First-principles data

Compound & Symmetry & Functional & Average bond length from Hg to its 2 closest atoms [Å] \\
\hline
Rb2PdHg2Cl8 & C2/m & DFT (r2SCAN) & 2.337 \\